Simulation summary

compound  space group  case  theory  remark  result
As3 Sc4  I4̄3d, #220  -  r²SCAN  metallic, and in good metals electrons carry most of the heat  bulk over shear modulus 1.89; longitudinal sound speed 5.63 km/s; transverse sound speed 3.13 km/s; mean sound speed 3.49 km/s; Debye temperature 386 K; minimum lattice thermal conductivity 0.91 W/(m K)
Fe3 Mn1 O16 P4  Pm, #6  -  r²SCAN+U  -  energy above hull 7 meV/atom; density 3.64 g/cm³
Co1 Fe2 P2 Ru1  Pmc2₁, #26  -  r²SCAN+SOC  -  magnetic anisotropy constant 0.22 MJ/m³; magnetic anisotropy energy 0.031 meV per magnetic atom; magnetic anisotropy field 0.76 T; magnetic hardness parameter 0.72; bound on the energy product 107 kJ/m³; spin magnetisation 0.73 T
C13H8Br3CuN2O  Pc  -  r²SCAN+rVV10  -  electron mass (at 4° from a) 2.2 m_e; electron mass (at 4° from the normal to the ab plane) 6.0 m_e
Au2 Pd3  P2₁/m, #11  -  r²SCAN  -  nearest neighbours (Pd–Au) 2.78 Å; nearest neighbours (Pd–Pd) 2.78 Å
Cu1 Pd2 Te6  P3̄1m, #162  -  r²SCAN+rVV10  -  states at the Fermi level 0.54 per eV per atom
C2 Li3 Mn2 Na3 O14 P2  P1, #1  -  r²SCAN+U  -  electron density of states mass 0.62 m_e; effective density of conduction states at 300 K 1.2e+19 per cm³; distance to the next conduction band of its spin 0.68 eV; hole density of states mass 15 m_e; effective density of valence states at 300 K 1.5e+21 per cm³; distance to the next valence band of its spin 0.16 eV
As2 Co3 Zr1  C2/m, #12  -  r²SCAN  -  electrons per atom (filled shells, As 4p) 3.7; band centre from the Fermi level (filled shells, As 4p) -5.25 eV
Pt1 Rb2 S2  Immm, #71  -  r²SCAN+rVV10  -  electron density of states mass 3.2 m_e; effective density of conduction states at 300 K 1.5e+20 per cm³; distance to the next conduction band 1.92 eV; hole mass 1.4 m_e; hole density of states mass 2.2 m_e; effective density of valence states at 300 K 8.3e+19 per cm³
Cr1 Rh3  Pm3̄m, #221  -  r²SCAN  -  log moment slope with log volume 1.18; hydrostatic bulk modulus 241 GPa
Ba1 N3 Pu1 Sr1  C2/c, #15  -  r²SCAN  -  other spins edge below the valence band top 0.30 eV; other spins edge above the conduction band bottom 0.67 eV
Ti3 Zn1  Pm3̄m, #221  -  r²SCAN  -  magnetic moment 0.0 μB per atom
Hf1 Se4 Sn1  C2/m, #12  -  HSE  -  theoretical least direct gap 0.97 eV; theoretical band gap with spin-orbit coupling 0.08 eV; theoretical least direct gap with spin-orbit coupling 0.79 eV
Cu1 F7 In1 Na2  Pnma, #62  -  r²SCAN shifted to the HSE06 gap  -  onset of direct absorption at 1 per μm 4.80 eV; theoretical onset above band gap 0.06 eV; onset of direct absorption at 10 per μm 4.84 eV; direct absorption at 589 nm 0.00 per μm; efficiency of an ideal solar cell 0.5 μm thick by direct absorption 0.0 %
Ni8 Ta1  I4/mmm, #139  -  r²SCAN  -  states at the Fermi level per eV per atom of its element (Ta 5d) 0.24; states at the Fermi level per eV per atom of its element (Ni 3d) 1.10
Cs3ScV2O8  P-3m1  -  r²SCAN shifted to the HSE06 gap  -  refractive index at long wavelengths 1.90; electronic permittivity 3.60; refractive index at 589 nm 1.94; birefringence at long wavelengths 0.000; birefringence at 589 nm 0.002; Abbe number 28
Ca2PuO4  Pbam  -  r²SCAN  -  sizes of spin moments (with spin-orbit coupling, Pu) 3.33 μB
C₁₂H₁₆N₂O₄S₂  P2₁, #4  -  HSE  -  theoretical least direct gap 3.65 eV; theoretical band gap with spin-orbit coupling 3.61 eV
Hf3 Ir4 Mg1  R3̄m, #166  -  r²SCAN  elastically unstable  density 16.3 g/cm³
C₈H₅NO₆  C2/c, #15  -  r²SCAN+rVV10  -  elastic constant (C44) 6.1 GPa; elastic constant (C55) 22.0 GPa; elastic constant (C66) 12.4 GPa; elastic constant (C15) -18.1 GPa; elastic constant (C25) -2.0 GPa; elastic constant (C35) -10.7 GPa
As1 C1 Co1 Na3 O7  P2₁, #4  -  r²SCAN+U  -  energy above hull 0.0 meV/atom; density 3.45 g/cm³
Cr1 Fe3 O16 V4  C2, #5  -  r²SCAN+U shifted to the HSE06 gap  -  refractive index at long wavelengths 2.23; electronic permittivity 4.98; refractive index at 589 nm 2.34; birefringence at long wavelengths 0.079; birefringence at 589 nm 0.088; Abbe number 15
Bi1 Cr1 Ga2 O6  C2/c, #15  -  r²SCAN+U  -  electrons per atom (filled shells, Bi 6s) 1.7; band centre from the valence band top (filled shells, Bi 6s) -8.40 eV; electrons per atom (filled shells, Bi 6p) 1.4; band centre from the valence band top (filled shells, Bi 6p) -3.99 eV; electrons per atom (filled shells, Ga 4s) 0.5; band centre from the valence band top (filled shells, Ga 4s) -6.39 eV
Cu1 Dy1 Pb1  P6₃/mmc, #194  -  r²SCAN  -  absorption of a small sphere in water (400 to 700 nm) 17 μm²/μm³; absorption of a small sphere in water (700 to 1350 nm) 4.3 μm²/μm³
O13 Se3 Sr2 V2  P2₁/c, #14  -  r²SCAN  -  nearest neighbours (V–O) 1.60 Å; nearest neighbours (Se–O) 1.67 Å; nearest neighbours (Sr–O) 2.50 Å
Au4ZnSn  P2/m  119Sn Mössbauer spectrum  r²SCAN  -  isomer shift against CaSnO3 or SnO2 (Sn) 2.45 mm/s; quadrupole splitting (Sn) 0.82 mm/s; field gradient Vzz (Sn) -9.88 ×10²¹ V/m²; field gradient's asymmetry (Sn) 0.03
Ag1 Ba1 Sb1 Se3  C2/c, #15  -  r²SCAN+rVV10  -  volume 29 Å³ per atom
Mg3 Rh2 Y4  P2/m, #10  -  r²SCAN  -  elastic constant (C46) -1.5 GPa
C₁₇H₁₅NO₄  P1, #1  -  r²SCAN+rVV10  -  bulk over shear modulus 2.96; longitudinal sound speed 3.64 km/s; transverse sound speed 1.76 km/s; mean sound speed 1.97 km/s; Debye temperature 281 K; minimum lattice thermal conductivity 0.91 W/(m K)
Cl8 Cs1 Fe2 Rb1  C2/m, #12  -  r²SCAN+U+rVV10 shifted to the HSE06 gap  -  refractive index at long wavelengths 1.69; electronic permittivity 2.86; refractive index at 589 nm 1.74; birefringence at long wavelengths 0.026; birefringence at 589 nm 0.030; Abbe number 17
Ag4 Ba1 Mg2  I4/mmm, #139  -  r²SCAN  -  theoretical band gap 0.0 eV
Al3 Ge1 Pt2 Sc2  Cm, #8  -  r²SCAN  -  states at the Fermi level per eV per atom of its element (Sc 3d) 0.45; states at the Fermi level per eV per atom of its element (Pt 5d) 0.10; states at the Fermi level per eV per atom of its element (Al 3p) 0.15; states at the Fermi level per eV per atom of its element (Ge 4s) 0.017; states at the Fermi level per eV per atom of its element (Ge 4p) 0.14